| Crystal | Space group | Theory | Result |
|---|---|---|---|
| BaFe4InO7 | Imm2 | r2SCAN+U | calculated bandgap 0.88 eV |
| Ba3Sc2O5Cl2 | I4/mmm | r²SCAN | VB-edge O(p) orbital fraction 93 % |